DFT results

Bi substituting for Si in PtSi2 (space group Pnnm) (1 in 16) was studied in DFT-HSE06, where its substitutional energy equals 1.00 eV.

Within DFT-PBEsol, aluminum replacing nickel (6-fold site) in ScNi5 (space group P6/mmm, no. 191) (x_Al = 10%) (remark: doubtful: two programs disagree under PBEsol) is found to have a total spin moment per cell of 0.003 Bohr magnetons.